DFT results

We ran scalar-relativistic Hartree-Fock on an isolated system of one neutral germanium atom and one neutral iodine atom (spin treatment: unrestricted, state: lowest found) (remark: unlike r2SCAN's) and found that its net number of unpaired electrons at 0.4 Å is 3 and its net number of unpaired electrons at 0.7 Å is 1.
We ran scalar-relativistic LDA on an isolated system of one neutral nickel atom and one neutral zinc atom (spin treatment: unrestricted, state: lowest found) (remark: unlike r2SCAN's) and found that its net number of unpaired electrons at 1.8 Å is 0.00 and its net number of unpaired electrons at 2 Å is 0.00.
We ran scalar-relativistic CCSD(T) on an isolated system of one neutral rubidium atom and one neutral iridium atom (spin treatment: unrestricted, state: lowest found) (remark: unlike r2SCAN's) and found that its net number of unpaired electrons at 2 Å is 0.00.
When an isolated system of one neutral silicon atom and one neutral copper atom (spin treatment: unrestricted, state: lowest found) is calculated with scalar-relativistic ωB97M-V (remark: unlike r2SCAN's), the net number of unpaired electrons at 1.4 Å is 1.
We ran scalar-relativistic LDA on an isolated pair of neutral Cr and Ru atoms (lowest electronic state found, spin-unrestricted) (remark: unlike r2SCAN's) and found that its net number of unpaired electrons at 0.6 Å is 2.
When an isolated system of one neutral argon atom and one neutral titanium atom (spin treatment: unrestricted, state: lowest found) is calculated with scalar-relativistic CCSD(T) (remark: unlike r2SCAN's), the net number of unpaired electrons at 1.1 Å is 2, the net number of unpaired electrons at 1.8 Å is 2, the net number of unpaired electrons at 2 Å is 2, the net number of unpaired electrons at 2.2 Å is 2, the net number of unpaired electrons at 2.4 Å is 2 and the net number of unpaired electrons at 2.6 Å is 2.
We ran scalar-relativistic r²SCAN on an isolated system of one neutral sulfur atom and one neutral lead atom (spin treatment: unrestricted, state: lowest found) and found that its net number of unpaired electrons at 0.3 Å is 2, its net number of unpaired electrons at 0.35 Å is 2, its net number of unpaired electrons at 0.4 Å is 2, its net number of unpaired electrons at 0.45 Å is 4, its net number of unpaired electrons at 0.5 Å is 2 and its net number of unpaired electrons at 0.6 Å is 2.
We ran scalar-relativistic PBE0 on an isolated system of one neutral silver atom and one neutral osmium atom (spin treatment: unrestricted, state: lowest found) (remark: unlike r2SCAN's) and found that its net number of unpaired electrons at 0.45 Å is 1.
We ran scalar-relativistic ωB97M-V on an isolated system of one neutral selenium atom and one neutral molybdenum atom (spin treatment: unrestricted, state: lowest found) (remark: unlike r2SCAN's) and found that its net number of unpaired electrons at 0.3 Å is 2, its net number of unpaired electrons at 1.4 Å is 2, its net number of unpaired electrons at 1.5 Å is 2, its net number of unpaired electrons at 1.6 Å is 2 and its net number of unpaired electrons at 1.8 Å is 2.
We ran scalar-relativistic CCSD(T) on an isolated system of one neutral niobium atom and one neutral tantalum atom (spin treatment: unrestricted, state: lowest found) (remark: unlike r2SCAN's) and found that its net number of unpaired electrons at 1.6 Å is 0.00.
When an isolated pair of neutral Be and S atoms (lowest electronic state found, spin-unrestricted) is calculated with scalar-relativistic Hartree-Fock (remark: unlike r2SCAN's), the net number of unpaired electrons at 0.07 Å is 0.00.
When an isolated pair of neutral Si and Nb atoms (lowest electronic state found, spin-unrestricted) is calculated with scalar-relativistic r²SCAN, the net number of unpaired electrons at 0.5 Å is 1, the net number of unpaired electrons at 0.6 Å is 1, the net number of unpaired electrons at 0.7 Å is 1, the net number of unpaired electrons at 0.8 Å is 1, the net number of unpaired electrons at 0.9 Å is 1 and the net number of unpaired electrons at 1 Å is 1.
We ran scalar-relativistic Hartree-Fock on an isolated system of one neutral helium atom and one neutral chromium atom (spin treatment: unrestricted, state: lowest found) (remark: unlike r2SCAN's) and found that its net number of unpaired electrons at 0.2 Å is 4, its net number of unpaired electrons at 0.25 Å is 0.00, its net number of unpaired electrons at 0.3 Å is 0.00, its net number of unpaired electrons at 0.35 Å is 0.00, its net number of unpaired electrons at 0.4 Å is 0.00 and its net number of unpaired electrons at 0.6 Å is 4.
When an isolated system of one neutral calcium atom and one neutral silver atom (spin treatment: unrestricted, state: lowest found) is calculated with scalar-relativistic r²SCAN, the net number of unpaired electrons at 2 Å is 1, the net number of unpaired electrons at 2.2 Å is 1 and the net number of unpaired electrons at 2.4 Å is 1.
We ran scalar-relativistic Hartree-Fock on an isolated pair of neutral Hf and Pb atoms (lowest electronic state found, spin-unrestricted) (remark: unlike r2SCAN's) and found that its net number of unpaired electrons at 1.1 Å is 4, its net number of unpaired electrons at 1.3 Å is 4, its net number of unpaired electrons at 1.6 Å is 2, its net number of unpaired electrons at 2.2 Å is 4 and its net number of unpaired electrons at 2.4 Å is 4.
When an isolated pair of neutral Al and Tc atoms (lowest electronic state found, spin-unrestricted) is calculated with scalar-relativistic LDA (remark: unlike r2SCAN's), the net number of unpaired electrons at 0.2 Å is 0.00, the net number of unpaired electrons at 0.25 Å is 0.00, the net number of unpaired electrons at 0.3 Å is 0.00, the net number of unpaired electrons at 0.35 Å is 0.00, the net number of unpaired electrons at 1.2 Å is 0.00 and the net number of unpaired electrons at 1.5 Å is 2.